{"formula": "ScHfIrCo", "sg": "F-43m", "case": "+2% biaxial strain in the (110) plane, other dimensions held", "xc": "PBEsol+DMFT", "max. long-lived d moment (PM state) [Bohr magnetons]": 0.697, "maximum instantaneous local moment of a d shell [Bohr magnetons]": 1.530, "quasiparticle mass renormalization": 2.023}
{"formula": "CrInTe4", "sg": "P2/m", "case": "-3% uniaxial strain along [010]", "xc": "PBEsol+DMFT", "max. long-lived d moment (PM state) [Bohr magnetons]": 2.968, "maximum instantaneous local moment of a d shell [Bohr magnetons]": 3.264}
{"formula": "tetragonal VAl2Fe", "sg": "I-4m2", "xc": "PBEsol+DMFT", "max. long-lived d moment (PM state) [Bohr magnetons]": 0.587, "maximum instantaneous local moment of a d shell [Bohr magnetons]": 1.917, "quasiparticle mass renormalization": 1.589}
{"formula": "rhombohedral Mo2ZnC", "sg": "R-3m", "xc": "PBEsol+DMFT", "max. long-lived d moment (PM state) [Bohr magnetons]": 0.120, "maximum instantaneous local moment of a d shell [Bohr magnetons]": 1.756, "quasiparticle mass renormalization": 1.115}
{"formula": "hexagonal ZrMoSi", "sg": "P-62m", "xc": "PBEsol+DMFT", "max. long-lived d moment (PM state) [Bohr magnetons]": 0.273, "maximum instantaneous local moment of a d shell [Bohr magnetons]": 1.778, "quasiparticle mass renormalization": 1.143}
{"formula": "trigonal Ba3SrFe2Se9", "sg": "P3m1", "case": "at 6 GPa", "xc": "PBEsol+DMFT", "remark": "not the ground state", "max. long-lived d moment (PM state) [Bohr magnetons]": 2.179, "maximum instantaneous local moment of a d shell [Bohr magnetons]": 2.493}
{"formula": "rhombohedral ScRh2Ga4", "sg": "R-3m", "xc": "PBEsol+DMFT", "max. long-lived d moment (PM state) [Bohr magnetons]": 0.033, "maximum instantaneous local moment of a d shell [Bohr magnetons]": 1.178, "quasiparticle mass renormalization": 1.031}
{"formula": "tetragonal Mn4Ni5", "sg": "I4/mmm", "case": "(001) plane strained biaxially by -1.5%", "xc": "PBEsol+DMFT", "remark": "not the ground state", "max. long-lived d moment (PM state) [Bohr magnetons]": 3.189, "maximum instantaneous local moment of a d shell [Bohr magnetons]": 3.432}
{"formula": "tetragonal Sr2Ag2MnO2Se2", "sg": "I4/mmm", "xc": "PBEsol+DMFT", "max. long-lived d moment (PM state) [Bohr magnetons]": 4.678, "maximum instantaneous local moment of a d shell [Bohr magnetons]": 4.710}
{"formula": "tetragonal RbMnSb", "sg": "P4/nmm", "case": "lattice parameters set to RbMnBi values", "xc": "PBEsol+DMFT", "max. long-lived d moment (PM state) [Bohr magnetons]": 4.735, "maximum instantaneous local moment of a d shell [Bohr magnetons]": 4.764}
{"formula": "rhombohedral W6Fe7", "sg": "R-3m", "xc": "PBEsol+DMFT", "max. long-lived d moment (PM state) [Bohr magnetons]": 0.599, "maximum instantaneous local moment of a d shell [Bohr magnetons]": 1.910, "quasiparticle mass renormalization": 1.603}
{"formula": "tetragonal YRuIn5", "sg": "P4/mmm", "xc": "PBEsol+DMFT", "max. long-lived d moment (PM state) [Bohr magnetons]": 0.090, "maximum instantaneous local moment of a d shell [Bohr magnetons]": 1.446, "quasiparticle mass renormalization": 1.080}
{"formula": "orthorhombic Ni4Sn3Sb", "sg": "Pmm2", "xc": "PBEsol+DMFT", "max. long-lived d moment (PM state) [Bohr magnetons]": 0.052, "maximum instantaneous local moment of a d shell [Bohr magnetons]": 0.970, "quasiparticle mass renormalization": 1.222}
{"formula": "tetragonal Pb2Cr3As2O2", "sg": "I-4m2", "case": "(001) plane strained biaxially by -2%", "xc": "PBEsol+DMFT", "max. long-lived d moment (PM state) [Bohr magnetons]": 3.693, "maximum instantaneous local moment of a d shell [Bohr magnetons]": 3.793}
{"formula": "trigonal PdNi2InSb", "sg": "P3m1", "case": "(0001) plane strained biaxially by +1%", "xc": "PBEsol+DMFT", "max. long-lived d moment (PM state) [Bohr magnetons]": 0.100, "maximum instantaneous local moment of a d shell [Bohr magnetons]": 0.986, "quasiparticle mass renormalization": 1.299}
{"formula": "orthorhombic FePd3B4", "sg": "Pmm2", "xc": "PBEsol+DMFT", "max. long-lived d moment (PM state) [Bohr magnetons]": 0.958, "maximum instantaneous local moment of a d shell [Bohr magnetons]": 1.927, "quasiparticle mass renormalization": 2.015}